Simulation summary

ruthenium monoboride [Immm, #71] was studied in PET-OMAD-S (machine-learned potential) (remark: without LO-TO splitting), where its maximum zone-center phonon frequency (no LO-TO splitting) equals 802 cm-1.
AuCMnSc2 [P4/mmm, #123] (under 4 GPa) was studied in r2SCAN+rVV10 (remark: not the ground state), where its atomic volume equals 15.5 Å³ per atom.
Mg2OSc6 [Fm-3m, #225] was studied in HSEsol, where its lowest optical-branch frequency at the BZ center (negative for an imaginary mode) equals 59.74 cm-1.
Ba2LaNbO6 [C2/m, #12] (+2% strain applied along the [100] axis) was studied in LC-ωPBE, where its theoretical E_g^dir equals 10.11 eV, its E(ε) − E(0) equals 3.193 meV per atom and its uniaxial tensile stress (negative in compression) equals 3.158 GPa.
Within HSE, GaInMg6Sr [P4mm, #99] is found to have an electronic DOS in a window of about ±0.4 eV centered on the Fermi energy of 0.333 states/eV per atom, a VRH shear modulus G of 21.18 GPa, an isotropic Young's modulus in the Voigt–Reuss–Hill (VRH) scheme of 53.56 GPa, a highest Γ-point phonon frequency of the simulation cell of 248.3 cm-1, a ΔE_mix vs. P4/mmm SrMg6Ga2 and P4/mmm SrMg6In2 of 1.023 meV per atom and a VRH Poisson's ratio of 0.265.
Within EV93, Ba2Ga2O5 [C2/m, #12] is found to have a theoretical E_g^dir of 3.373 eV.
Within rMS-RPBEl, HfN3Sc2 [Immm, #71] is found to have a heat of formation of -1.82 eV per atom.
Within r²SCAN, AsCu3Se4 [P-43m, #215] (under 1 GPa) is found to have a cell parameter a of 5.531 Å, a ρ of 5.708 g/cm3, a mean nearest-neighbor separation of 2.383 Å, a smallest first-neighbour distance of selenium of 2.370 Å, a maximum first-shell bond length around selenium of 2.472 Å and a dilatation ΔV/V of -1.423 %. Experiment gives AsCu3Se4 (I-42m) at ambient pressure a density of 5.61 g/cm³.
CoPdSi [F-43m, #216] was studied in r²SCAN, where its electronic DOS in a window of about ±0.2 eV centered on the Fermi energy equals 0.573 states/eV per atom, its ⟨v_F⟩ equals 4.871 10⁵ m/s, its VRH shear modulus G equals 66.53 GPa, its isotropic Young's modulus in the Voigt–Reuss–Hill (VRH) scheme equals 178.9 GPa, its elastic stiffness coefficient c11 equals 330.1 GPa and its elastic stiffness coefficient c12 equals 122.4 GPa.
Cu2MgTa [Pmmm, #47] was studied in HSE, where its heat of formation equals 0.07 eV per atom.
Within DFT-LDA, CdGeAs2 [P-4m2] is found to have a heat of formation of 0.01 eV per atom. When CdGeAs2 (I-42d) is measured, the formation enthalpy is -64.8 kJ/mol, or -0.168 eV/atom.
AlBGa2N4 [P-42m, #111] was studied in PET-OMat-S (machine-learned potential), where its atomic volume equals 9.8 Å³ per atom.